With r²SCAN+rVV10, we obtain for the reaction GeH4(g) + Cl* → GeH3* + HCl(g) (exchange with a surface group; the two bonds swap partners) at a surface Si atom that is rebonded to a step on Cl-covered Si(001)-2×1 with rebonded SB steps (4.73 nm² cell) a Ge-Si distance at the transition state (a bond that the reaction forms) of 2.66 Å, a H-Cl distance at the transition state (a bond that the reaction forms) of 1.85 Å, a Ge-H distance at the transition state (a bond that the reaction breaks) of 1.78 Å, a Si-Cl distance at the transition state (a bond that the reaction breaks) of 2.89 Å and a lower bound on the transition state's imaginary frequency of 508 cm-1.